Calculated properties

Cs2GeH4 in P21/m was studied in r2SCAN+rVV10, where its electron effective mass equals 0.91 m_e.

Within r2SCAN, CaNi4Si6 in I-42m, no. 121 is found to have a field gradient Vzz (Ca) of 4.02 ×10²¹ V/m², a field gradient's asymmetry (Ca) of 0.00, a quadrupole coupling size (Ca) of 3.96 MHz, a highest NQR line (Ca) of 0.849 MHz, a field gradient Vzz (Ni) of -1.57 ×10²¹ V/m² and a field gradient's asymmetry (Ni) of 0.76.

Sc13In2 in P-1 was studied in r2SCAN, where its states at the Fermi level per eV per atom of its element (Sc 3d) equals 0.91, its states at the Fermi level per eV per atom of its element (In 5s) equals 0.015 and its states at the Fermi level per eV per atom of its element (In 5p) equals 0.29.

Cs2O12Pu3Th in C2/m, no. 12 was studied in r2SCAN, where its formation energy equals -2.85 eV/atom.

Within HSE06, F6GeMn in R-3, no. 148 is found to have a calculated band gap of 5.21 eV.

Ga4Ir5Sr2 in Fmmm, no. 69 was studied in r2SCAN, where its colour CIELAB (L*) equals 77, its colour CIELAB (a*) equals 3, its colour CIELAB (b*) equals 5 and its colour CIELAB (C*) equals 6.

CdHLaSn in P4/nmm, no. 129 was studied in r2SCAN, where its electrons per atom (filled shells, La 5d) equals 2.1, its band centre from the Fermi level (filled shells, La 5d) equals -3.35 eV, its electrons per atom (filled shells, La 4f) equals 0.2, its band centre from the Fermi level (filled shells, La 4f) equals -1.95 eV, its electrons per atom (filled shells, Cd 4d) equals 9.9 and its band centre from the Fermi level (filled shells, Cd 4d) equals -9.85 eV.

CsF4Pu in Pnma, no. 62 was studied in r2SCAN+U, where its formation energy equals -3.79 eV/atom.

BiS3Sb in Pnma, no. 62 was studied in r2SCAN+rVV10 shifted to the HSE06 gap, where its refractive index at 589 nm (along a) equals 3.84, its refractive index at 589 nm (along b) equals 4.32 and its refractive index at 589 nm (along c) equals 4.40.

PbNiAtO6 in P312 was studied in r2SCAN+U, where its formation energy equals -0.73 eV/atom.

Within r2SCAN+rVV10, CuPuGeTe3 in P21/m is found to have a magnetic moment of 0.00 μB/atom.

As4Bi6O20Zn in P1, no. 1 was studied in r2SCAN shifted to the HSE06 gap, where its refractive index at 589 nm (at 29° from b) equals 2.11, its refractive index at 589 nm (at 58° from a) equals 2.14 and its refractive index at 589 nm (at 20° from c) equals 2.15.

K3LaTe6Th2 in C2/m, no. 12 was studied in r2SCAN+rVV10, where its quadrupole coupling size (Th) equals 175 MHz and its highest NQR line (Th) equals 52.5 MHz.

SrSbAs in Pm was studied in r2SCAN+rVV10, where its interband ε2 (0.5 eV) equals 7.4, its interband ε2 (0.75 eV) equals 5.9, its interband ε2 (1 eV) equals 6.5, its interband ε2 (1.25 eV) equals 8.9, its interband ε2 (1.5 eV) equals 15 and its interband ε2 (2 eV) equals 14.

Within r2SCAN, Al2Ce2Co15 in R-3m, no. 166 is found to have a field gradient Vzz (Al) of 0.60 ×10²¹ V/m², a field gradient's asymmetry (Al) of 0.00, a quadrupole coupling size (Al) of 2.11 MHz and a highest NQR line (Al) of 0.634 MHz.

Ba2Cu2F12Fe in P-1, no. 2 was studied in r2SCAN+U, where its elastic constant (C24) equals 0.3 GPa, its elastic constant (C25) equals 1.3 GPa, its elastic constant (C26) equals -2.5 GPa, its elastic constant (C34) equals -3.2 GPa, its elastic constant (C35) equals -2.8 GPa and its elastic constant (C36) equals -3.4 GPa.

Within r2SCAN+rVV10, La6Sb2Te3Se in C2/m is found to have a mean Bader basin volume (La) of 24.5 Å³, a mean Bader basin volume (Sb) of 43.1 Å³, a mean Bader basin volume (Te) of 43.2 Å³ and a mean Bader basin volume (Se) of 34.9 Å³.

szmikite (MnSO4·H2O) was studied in r2SCAN+U, where its shear modulus equals 21.2 GPa, its Young's modulus equals 55.3 GPa, its Poisson ratio equals 0.30, its density equals 2.91 g/cm³, its hydrostatic bulk modulus equals 40.9 GPa and its universal anisotropy index equals 1.3. Measurements on it find a density of 2.95 g/cm³ (monoclinic, 298 K).

LuInBr6 in C2 was studied in r2SCAN+rVV10, where its nearest neighbours (In–Br) equals 2.69 Å and its nearest neighbours (Lu–Br) equals 2.74 Å.

Within r2SCAN+U, Fe3La4NiO12 in P-1, no. 2 is found to have a magnetisation of 0.29 T and a spin polarisation at Fermi level of 100 %.

Within r2SCAN, Ga2Mg8Zn in Immm, no. 71 is found to have a mean Bader charge (Mg) of 1.34 e, a mean Bader charge (Zn) of -3.87 e and a mean Bader charge (Ga) of -3.44 e.

CaPdGa2 in Cmcm was studied in r2SCAN, where its electrons per atom (filled shells, Pd 4d) equals 9.3, its band centre from the Fermi level (filled shells, Pd 4d) equals -3.51 eV, its electrons per atom (filled shells, Ga 4s) equals 1.3, its band centre from the Fermi level (filled shells, Ga 4s) equals -6.33 eV, its electrons per atom (filled shells, Ga 4p) equals 2.4 and its band centre from the Fermi level (filled shells, Ga 4p) equals -2.72 eV.

Within r2SCAN+U, F6InMoZn in P312, no. 149 is found to have an electrons per atom (filled shells, Zn 3d) of 10, a band centre from the valence band top (filled shells, Zn 3d) of -5.10 eV, an electrons per atom (filled shells, In 5s) of 1.9, a band centre from the valence band top (filled shells, In 5s) of -1.19 eV, an electrons per atom (filled shells, In 5p) of 0.3 and a band centre from the valence band top (filled shells, In 5p) of -4.80 eV.

Within r2SCAN, Ba2GaIn3Mg4 in P-4m2, no. 115 is found to have a states at the Fermi level of 0.57 per eV per atom.

Within r2SCAN, CoRh2V3 in Cmmm, no. 65 is found to have a resistivity times mean free path along worst axis of 16.3 ×10⁻¹⁶ Ω m².

NiMnVS4 in Imma was studied in r2SCAN, where its resistivity times mean free path along worst axis equals 92.2 ×10⁻¹⁶ Ω m² and its spin polarisation of current equals 84 %.

Within r2SCAN, CaS in P63/mmc, no. 194 is found to have a field gradient Vzz (Ca) of -0.50 ×10²¹ V/m², a field gradient's asymmetry (Ca) of 0.00, a quadrupole coupling size (Ca) of 0.494 MHz, a highest NQR line (Ca) of 0.106 MHz, a field gradient Vzz (S) of 1.18 ×10²¹ V/m² and a field gradient's asymmetry (S) of 0.00.

Within r2SCAN, La2Ni3RuSn4 in P-4m2, no. 115 is found to have a bulk modulus of 107 GPa.

D019 TiCo3 in P63/mmc was studied in r2SCAN, where its site moments (Ti) equals -0.60 μB and its site moments (Co) equals 1.44 μB.

BaIn2O7Pr2 in P42/mnm, no. 136 was studied in r2SCAN, where its mean Bader basin volume (Ba) equals 23.6 Å³, its mean Bader basin volume (Pr) equals 17.7 Å³, its mean Bader basin volume (In) equals 11.2 Å³ and its mean Bader basin volume (O) equals 14.3 Å³.

Within r2SCAN, La2Pt6CuB in R-3m is found to have a plasma frequency of 3.26 eV, a rms Fermi velocity of 4.83 ×10⁵ m/s, a resistivity times mean free path of 23.1 ×10⁻¹⁶ Ω m², a lowest plasma frequency of 2.48 eV, a highest plasma frequency of 3.59 eV and a resistivity times mean free path along best axis of 19.3 ×10⁻¹⁶ Ω m².

Within r2SCAN, Ba2CuNi2 in Immm, no. 71 is found to have an interband ε2 (0.5 eV) of 38, an interband ε2 (0.75 eV) of 32, an interband ε2 (1 eV) of 27, an interband ε2 (1.25 eV) of 21, an interband ε2 (1.5 eV) of 19 and an interband ε2 (2 eV) of 17.